Simulation summary

PET-OMAD-S (machine-learned potential) gives Al2TaHf3C2 [P-3m1] (P-3m1 configuration, 0% heteroatomic pairs) a ΔE vs. P3m1 order of 8.385 meV atom⁻¹.